{"formula": "Rh2CuZn6", "sg": "C2/m", "xc": "DFT-r2SCAN", "width of the photon-energy range with hyperbolic dispersion [eV]": 0.00, "average interband ε₂ between 800 and 2500 nm": 34}
{"formula": "LaAuGe2", "sg": "Cmcm, #63", "xc": "DFT-r2SCAN", "width of the photon-energy range with hyperbolic dispersion [eV]": 0.00, "average interband ε₂ between 800 and 2500 nm": 37}
{"formula": "Ba2Pd4AgGe3", "sg": "P-4m2", "xc": "DFT-r2SCAN", "width of the photon-energy range with hyperbolic dispersion [eV]": 0.00, "average interband ε₂ between 800 and 2500 nm": 32}
{"formula": "Sr2Pd4P3", "sg": "I-4m2", "xc": "DFT-r2SCAN", "width of the photon-energy range with hyperbolic dispersion [eV]": 0.00, "average interband ε₂ between 800 and 2500 nm": 22}